- Ca2PtO4 in Cmmm, under 12 GPa: DFT-r2SCAN CBM effective mass 1.08 m₀